Si: silicon with 1 As added and 3 Si removed, in charge state −1, structure a2cf72 was studied in PBEsol, where its energy relative to the starting structure equals -0.80 eV.